transition-state theory on r2SCAN+rVV10 predicts that bis(tert-butylimido)bis(dimethylamido)molybdenum adsorbed on a full inhibitor layer of butanal (bound by butanal → C4H7O* + ½ H2; 5.9 per nm²), less one molecule per cell, on Mo (110), bare (1.54 nm² cell, gas at 10 Pa) (remark: not checked against measurements; with estimated vibrations) has a log10 θ_mol,eq (fractional, non-reactive) at 250 °C of -9.6.
HSE06 on r2SCAN+rVV10 geometries predicts that magnesium-doped HfO2, antipolar orthorhombic phase (Pbca), 3.12% of cation sites doped, 1.56% of oxygen sites vacant as compensation (clamped to the polar phase's (111) plane at -3% biaxial strain, in its own lowest orientation, one quasi-random Hf31MgO63 cell) (remark: not checked against measurements) has an energy relative to the polar orthorhombic Pca2_1 film of -22.1 meV per formula unit.
DD-PBE0 on HSE06 geometries gives Pt on Ga's site in wurtzite GaN [P63mc] (charge 0, spin 3/2, about C3v symmetry, nucleus: Ga with 4 N at 1.94 to 1.95 Å, 3.22 Å from the atom with the most spin, mean of 3 alike) (remark: the isotropic part lacks core polarization) a Fermi contact term for ⁶⁹Ga of -2.11 MHz and a ⁶⁹Ga anisotropic hyperfine parameter b (A∥ = a + 2b) of 0.85 MHz.
RPBE on rescaled rev-vdW-DF2 geometries gives the Al-terminated NiAl(100) slab with P substituted at one Al site 2.9 Å below the surface (remark: the same calculation in rev-vdW-DF2 missed its lab check on pure metals; the clean slab may be magnetic) a formation energy of substitutional P at the Al site relative to PH3(g) − 3/2 H2(g) and Al(s) of 1.45 eV.
TASK predicts that substitutional Sn on an Ga site near the amorphous HfO2/amorphous InGa3Zn2O8 interface (2.6 Å into the amorphous InGa3Zn2O8 from interface 1) (remark: one site in one model; shallow levels aren't counted) has a q for E_VBM ≤ EF ≤ E_CBM in a-InGa3Zn2O8 of 1 e.
LAK on r2SCAN geometries predicts that an In atom (bonded to 4 O; 3.39 Å from the defect) at an O vacancy holding one H (charge +1; as H on metal; the missing O was bonded to 2 In and 2 Zn; nearest metals In at 2.0 Å, Zn at 2.2 Å, In at 2.3 Å, Zn at 2.6 Å and In at 3.4 Å) in amorphous InGaZnO_x (In/Ga/Zn molar ratio 4/2/3) (remark: such values missed their lab check, which had only other elements; a learned potential made the glass) has a ¹¹⁵In quadrupolar coupling constant C_Q of -334 MHz.
r2SCAN+rVV10 gives tin-doped Hf0.5Zr0.5O2, monoclinic P21/c polymorph, 12.5% cation-site doping (stress-free, one quasi-random Hf14Zr14Sn4O64 cell) an effective coordination number of Sn of 6.5, an average bond distance of Sn to its bonded neighbors of 2.112 Å, an effective coordination number of Hf of 6.7, an average bond distance of Hf to its bonded neighbors of 2.127 Å, an effective coordination number of Zr of 6.7 and an average bond distance of Zr to its bonded neighbors of 2.138 Å.
r2SCAN+rVV10 gives the reaction Si-H + HF → Si-F + H2 of one molecule with one Si-H bond in a-Si:H with 10 at.% H (H12Si108 model) (at one 1.5 Å bond picked as typical, with the attacked Si bonded to H at 1.50, Si at 2.30, Si at 2.30 and Si at 2.36 Å, and the leaving H to 1 Si, at the transition state) (remark: a learned potential made the glass) a partial-Hessian imaginary frequency (remaining host atoms fixed) of 914 cm-1, an interatomic distance from the attacked Si center to the leaving-group H of 1.74 Å, an interatomic distance from the attacked Si center to the F of the reacting molecule of 2.11 Å, a distance d(F–H) between the molecule's F and the H being transferred of 1.24 Å and a H(leaving)–H(transferred) distance of 0.94 Å.